Computed values

Calculations on a (0001)-oriented surface of Mn2 Ni9 Pt1 [P-3m1] (18.4 Å slab) with DFT (r2SCAN) yield a work function of 5.05 eV.

Calculations on a neutral Ni vacancy (V_Ni) in Al5 Co1 Ni2 Ru2 [P4/mmm] (40 atoms per supercell, pure elements as reference) with DFT (r2SCAN) yield a formation energy of 1.60 eV.